Computed values

crystal & space group & system & method & remark & result \\
\hline
rock salt tin telluride & Fm-3m, No. 225 & neutral Sn vacancy (VSn), Te-rich limit, 32-atom supercell & SevenNet-0 (machine-learned potential) & - & formation energy -0.15 eV \\
(11-20) NiAs-type chromium antimonide surface & - & 3.9 Å thick & LDA & - & density of states within about 0.2 eV of the Fermi level 0.419 states/eV per atom; spin polarisation near the Fermi level 84.35 %; largest spin moment on one atom 3.545 μB \\
(010) Ti₃Cr₃S surface & Cm, No. 8 & 11.4 Å thick & GGA-PBE & doubtful & calculated band gap 0.00 eV \\
(11-20) KNaF₂ surface & R-3m, No. 166 & 5.2 Å thick & GGA-PBEsol & - & electron affinity 1.11 eV \\
rock-salt GaN & Fm-3m & (001) surface, 10.7 Å film & WC & - & surface energy 1.13 J/m2 \\
TaWO4 & Cmmm & (010) surface, 7.0 Å film & GGA-PBEsol & doubtful & density of states within about 0.2 eV of the Fermi level 0.388 states/eV per atom \\
(100) In₂Ga₃Sb₅ surface & Imm2, No. 44 & 8.9 Å thick & MACE-MPA-0 (machine-learned potential) & - & surface energy 0.40 J/m2 \\
(100) PtNiSi₂ surface & Pmn2₁, No. 31 & 7.0 Å thick & GGA-PBE & - & density of states within about 0.2 eV of the Fermi level 0.442 states/eV per atom \\
2H-ScCuO2 & P63/mmc & (11-20) surface, 8.1 Å film & rigid-ion Morse (force field) & - & surface energy 1.19 J/m2 \\
IrNi₃Si₄ & Pm, No. 6 & neutral Ir interstitial (Irᵢ), supercell size: 32 atoms, reference: pure elements & PET-OMAD-S (machine-learned potential) & - & formation energy 2.11 eV \\
CdIn & P4/nmm, No. 129 & - & PW91 & - & formation energy 0.01 eV/atom \\
Mo₃Ag & P2/m, No. 10 & - & r²SCAN & - & density of states within about 0.4 eV of the Fermi level 0.731 states/eV per atom \\